Calculated properties

crystal & system & functional & remark & result \\
\hline
α-cristobalite SiO$_2$(101) surface with 4.9 single silanol groups per nm² & C atom (in C10H24MoN3; bonded to N and 3 C; one of 2 alike) of the adsorbed product of the step O-H* + Mo(NtBu)2(NMe2)2 → O-Mo(NtBu)2(NMe2)* + HNMe2, coverage 0.61 per nm² & r2SCAN ΔSCF on r2SCAN+rVV10 geometries & its lab check passed, but had no case like this; the product may have lower forms & core-level C 1s binding energy (from the vacuum level of the adsorbate-free surface, calibrated to one measured line) 291.23 eV \\
bare, unpassivated NiSi(010) (space group No. 62, Pnma setting, b shortest) & C atom (in CH3Ga; bonded to 3 H and Ga) of reacted GaMe3 (split into CH3Ga (on Ni and Si) and 2 × CH3 (on Si)), coverage 0.89 per nm² & PBEsol ΔSCF on r2SCAN+rVV10 geometries & its lab check passed, but had no case like this; the thin slab distorts; the surface is metastable, as it has a lower form; other products may be lower & core-level C 1s binding energy (from the Fermi level, calibrated to one measured line) 283.62 eV \\
clean Ir(111) & C atom (bonded to 2 F and C, and to Ir of the surface; one of 2 alike) of intact adsorbed hexafluorobutadiene, coverage 0.98 per nm² & PBEsol ΔSCF on r2SCAN+rVV10 geometries & its lab check passed, but had no case like this & core-level C 1s binding energy (from the Fermi level, calibrated to one measured line) 287.32 eV \\
Ru(0001), with a quarter layer of O in hcp hollows (2×2) & C atom (bonded to 3 H and N; 1.9 Å above the adsorbate-free surface's top heavy atom; one of 7 alike) of intact adsorbed Sn(NMe2)4, coverage 0.99 per nm² & r2SCAN ΔSCF on r2SCAN+rVV10 geometries & its lab check passed, but had no case like this; at best metastable, as a reacted form is lower; a bond of the surface opens & core-level C 1s binding energy (from the Fermi level, calibrated to one measured line) 284.38 eV \\
half-monolayer (2×1) phase of O in triply coordinated sites on Mo(110) & C atom (bonded to 3 H and Al; one of 2 alike) of intact adsorbed AlMe2Cl, coverage 0.89 per nm² & RPBE ΔSCF on r2SCAN+rVV10 geometries & its lab check passed, but had no case like this; at best metastable, as a reacted form is lower & core-level C 1s binding energy (from the Fermi level, calibrated to one measured line) 283.44 eV \\
hydroxylated m-HfO$_2$($\bar{1}$11) with terminal and bridging OH coverages of 2.3 and 2.3 nm⁻² & C atom (in C3H7Cl2Si; bonded to 2 H, C and Si) of reacted Si(nPr)Cl3 (split into C3H7Cl2Si (on Hf and O) and Cl (on Hf)), coverage 0.76 per nm² & PBEsol ΔSCF on r2SCAN+rVV10 geometries & its lab check passed, but had no case like this; other products may be lower & core-level C 1s binding energy (from the vacuum level of the adsorbate-free surface, calibrated to one measured line) 289.37 eV \\
p(2×2) asymmetric-dimer reconstruction of clean Si(100) & C atom (in C2H5S; bonded to 2 H, C and S) of reacted EtSH (split into C2H5S (on Si) and H (on Si)), coverage 0.85 per nm² & r2SCAN ΔSCF on r2SCAN+rVV10 geometries & its lab check passed, but had no case like this; other products may be lower & core-level C 1s binding energy (from the vacuum level of the adsorbate-free surface, calibrated to one measured line) 290.19 eV \\